Simulation summary

compound	system	theory	remark	result
Si-Si scission by NH2O⁻(aq) (Si model cluster: SiHF2-SiH3)	associative attack at 1 molar etchant, with 3 more water molecules included explicitly	LC-ωPBE-D3(BJ)/SMD//B3LYP-D4	this method missed its lab check	G(first intermediate, adduct) − G(separated reactants) at 25 °C -60.5 kJ mol⁻¹; free energy of intermediate 2 (an adduct) with respect to the isolated reactants at 25 °C -9.1 kJ mol⁻¹; Int3 adduct free energy vs. free reactants (25 °C) -31.6 kJ mol⁻¹; Gibbs energy of the fourth transition state relative to the separated reactants (Si-Si breaks, 25 °C) -7.6 kJ/mol; fourth-intermediate Gibbs energy measured from the separated reactants, with the bond broken and a new group on the center, 25 °C -40.8 kJ mol⁻¹; ΔG(TS5) vs. separated reactants (H transfer, 25 °C) -40.9 kJ mol⁻¹
m-zirconia	fluorine incorporated on the oxygen sublattice neighboring magnesium incorporated on the zirconium sublattice, charge 0, spin 1/2, on the O site with 3 Zr at a mean 2.09 Å, about C1 symmetry, nucleus: Zr with 7 O at 2.05 to 2.25 Å, 2.25 Å from the atom with the most spin	r2SCAN on HSE06 geometries	this charge is never the stable one	⁹¹Zr quadrupole coupling constant CQ -27.5 MHz; spin density integrated over the atom's Voronoi cell -0.014 electrons